Calculated properties

missing oxygen atom in amorphous In-Ga-Zn oxide with In, Ga and Zn in the atomic ratio 1:3:6, per-site values, averaged
functional: DFT-r2SCAN
remark: a learned potential made the glass; not checked against measurements; the RPA puts such levels lower in energy; some of its traps are shallow in r2SCAN, and may ionise in a larger cell
trap depth Ec − Et (2+/0): -0.17 eV

clean (010) face of orthorhombic NiSi (Pnma, shortest axis b), surface Ni atom (bonded to 4 Si, and to Cl of the adsorbate; 0.2 Å above the adsorbate-free surface's top heavy atom; one of 2 alike) beside intact adsorbed GeCl4, adsorbate coverage of 0.89 per nm²
functional: RPBE ΔSCF on r2SCAN+rVV10 geometries
remark: its lab check passed, but had no case like this; the thin slab distorts; the surface is metastable, as it has a lower form; partly dissociated, with a bond stretched by over 18%; at best metastable, as a reacted form is lower
Ni 2p3/2 core-level shift with respect to the substrate line: -0.83 eV

ruthenium aluminide (space group Pm-3m), random substitution of aluminum by titanium, Al-site fraction 6%, overall site fraction 2.8/100
functional: DFT-PBEsol
minimum Ti–Ti nearest-neighbor distance: 3.05 Å
d_min(Ti–Al): 2.93 Å
d_min(Ti–Ru): 2.57 Å
minimum Al–Al nearest-neighbor distance: 2.95 Å
d_min(Al–Ru): 2.56 Å
minimum Ru–Ru nearest-neighbor distance: 2.93 Å

the reaction Al(CH3CH(CH2)CH3)(iPr-amd)* → Al(iPr-amd)* + CH3CH(CH2)CH3* on Al-terminated NiAl(100), iPr-amd: N,N'-diisopropylacetamidinate
functional: rev-vdW-DF2
d(Al–C) at the transition state for the bond being cleaved: 2.43 Å
absolute value of the transition-state imaginary frequency, frozen slab: 506 cm⁻¹
zero-point energy correction to the forward activation energy: -0.07 eV

Ti-site Mg in amorphous TiB2, mean across local environments, one per site
functional: DFT-r2SCAN
remark: not checked against measurements; a learned potential made the glass; other atoms move most in some hops; some hops end in hardly any well; sites were chosen for an easy hop of the host's atom
Em into a neighbouring V_Ti: 0.77 eV
Ea(vacancy hop) − Ea(Ti self-hop), from barrier difference minus vacancy binding: -1.09 eV

metathesis reaction SnH2(CH3)2 + BH3 → SnH3(CH3) + BH2CH3 in the gas phase
functional: ωB97X-D3(BJ)
reacting Sn-C bond length in reactant 1: 2.13 Å
Sn-C Mayer BO (reacting bond, reactant 1): 1.03
Hirshfeld partial charge on the Sn atom of the first reactant: 0.43 e
separation between the B and H atoms of the second reactant's reacting bond: 1.20 Å
BO_Mayer(B–H) of the reacting bond in reactant 2: 0.98
Hirshfeld (stockholder) charge of boron in the second reactant: 0.18 e

gaseous Si(tBu)Cl2, name: (tert-butyl)dichlorosilicon
functional: G0W0@ωB97X-D3(BJ)//ωB97X-D3(BJ)
remark: not checked against measurements
binding energy of occupied level 7 counted down from the HOMO, degenerate levels counted once: 12.6 eV
binding energy of occupied level 8 counted down from the HOMO, degenerate levels counted once: 12.8 eV
binding energy of occupied level 9 counted down from the HOMO, degenerate levels counted once: 13.5 eV
binding energy of occupied level 10 counted down from the HOMO, degenerate levels counted once: 13.7 eV
binding energy of occupied level 11 counted down from the HOMO, degenerate levels counted once: 14.2 eV
binding energy of occupied level 12 counted down from the HOMO, degenerate levels counted once: 14.3 eV

interstitial N in the Σ5 (310)[001] symmetric tilt GB of CaF2-structured NiSi2, one segregated atom for every 0.92 nm² of boundary
functional: DFT-PBEsol
remark: not checked against measurements; may depend strongly on the coverage; the fracture surfaces are metastable; the cut leaves faces that lie above the crystal's plain ones
Rice-Wang change in work of separation per solute atom, solute left in its as-cleaved position (negative if embrittling): 0.21 eV

F-terminated m-ZrO2(-111) (18.0 F nm⁻²), ligand transfer F* + AlH(CH3)2 → H* + AlF(CH3)2, which hands H to a top Zr atom (originally bonded to 5 F and 3 O), in-plane supercell area: 1.33 nm2
functional: r2SCAN+rVV10
remark: this method missed its lab check on barriers; a higher saddle may lie on the way; a lower path may exist; the product has a lower form; the saddle may be that of another motion; the starting site has a lower form; the surface is metastable, as it has a lower form
overall barrier including desorption (largest rise from any state to a later one): 2.47 eV

reaction of the F⁻ anion with GaF2(H2O)–NHGa(OH)2(H2O) (model compound for GaN) that cleaves the Ga–N linkage in water, explicit solvation by 3 further H2O, 1 mol dm⁻³ etchant, mechanism in which the metal first coordinates the new ligand
functional: PBE0-D3(BJ)/SMD//B3LYP-D4
remark: this method missed its lab check; includes the metal's uptake of water; the metal may hold too few waters; forms with a further bridge, which can be much lower, were left out
relative Gibbs energy of the pre-reactive complex (25 °C, separated reactants as zero): 1.0 kJ mol⁻¹
free energy of the Ga–F bond-forming transition state TS1 relative to the isolated reactants at 25 °C: 3.9 kJ mol⁻¹
Gibbs energy with respect to the infinitely separated reactants of the intermediate with the bond intact and a new group other than water coordinated to the metal at 25 °C: -5.2 kJ mol⁻¹
ΔG of TS2 vs. separated reactants (Ga–N cleavage, 25 °C): 43.8 kJ mol⁻¹
relative free energy of the product complex (PC) at 25 °C, with the sum of the isolated reactants set to zero: -29.6 kJ mol⁻¹

reaction HfH(NH2)(Cp)* → Hf(NH2)(Cp)* + H* on Hf/N-terminated HfN(100)
functional: harmonic transition-state theory on RPBE//rev-vdW-DF2
log10 kf(200 °C) in s⁻¹: 2.8
log10 kf(300 °C) in s⁻¹: 4.6
log10 kf(400 °C) in s⁻¹: 5.9
log10 of the site-normalized backward rate constant in s⁻¹ at unit coverages, 300 °C: 8.6

third transition state in the aqueous cleavage of the Si-O bond of Si(OH)2F-OH by H2F3⁻, 3 further explicit waters, etchant at 1 mol/L, associative path; at this point: Si-O breaks
functional: ωB97M-V/SMD//B3LYP-D4
Wiberg bond index (WBI) for the Si-O bond to the departing group: 0.17
IAO charge on the central Si atom: 2.02 e
leaving O atom charge (IAO): -0.79 e